{"compound": "hydroxylated α-cristobalite SiO₂(101) (single silanols, 4.9 OH/nm²)", "system": "gain peak (mostly the O-H stretch of hydrogen-bonded OH bonded to Si; the 3rd highest in wavenumber of 3 such) in the infrared difference spectrum (after less before, reacting groups only, field normal to the surface, 20 cm-1 line width) of the step O-H* + Si(nPr)(OMe)3 → O-Si(OMe)3* + C3H8, lateral cell size 1.6 nm²", "method": "r2SCAN+rVV10", "remark": "not checked against measurements; the product may have lower forms", "increase in infrared intensity per cell (equivalent single line of the same height) [km/mol]": 260}
{"compound": "bare (-111) surface of monoclinic HfO₂", "system": "gain peak (mostly the C-H stretch of CH3 bonded to N) in the infrared difference spectrum (after less before, reacting groups only, field normal to the surface, 20 cm-1 line width) of the step SiMe2(NMe2)2 → SiMe2(NMe2)* + NMe2*, lateral cell size 1.3 nm²", "method": "r2SCAN+rVV10", "remark": "not checked against measurements; the product may have lower forms", "increase in infrared intensity per cell (equivalent single line of the same height) [km/mol]": 5.5}
{"compound": "Si(110) surface with all other sites capped by H", "system": "gain peak (mostly the Si-H stretch of SiH3 bonded to Si) in the infrared difference spectrum (after less before, reacting groups only, field normal to the surface, 20 cm-1 line width) of the step Si2H6(g) → Si2H5* + H* (at two bonded surface atoms (bare Si and bare Ge)), lateral cell size 1.3 nm²", "method": "r2SCAN+rVV10", "remark": "not checked against measurements; the product may have lower forms", "increase in infrared intensity per cell (equivalent single line of the same height) [km/mol]": 64}
{"compound": "β-Si3N4(0001) with 6.0 NH2 and 6.0 NH per nm²", "system": "gain peak (mostly the scissor of NH2 bonded to Si) in the infrared difference spectrum (after less before, reacting groups only, field normal to the surface, 20 cm-1 line width) of the step N-H* + Ru(EtCp)(dmpd) → N-Ru(EtCp)* + Hdmpd (dmpd = 2,4-dimethylpentadienyl), 1.5 nm² cell", "method": "r2SCAN+rVV10", "remark": "not checked against measurements; the product may have lower forms", "increase in infrared intensity per cell (equivalent single line of the same height) [km/mol]": 9.3}